- ordered Mg0.2Hg0.4Cd0.4Se in I-4m2: HSE06 computed bandgap energy 0.97 eV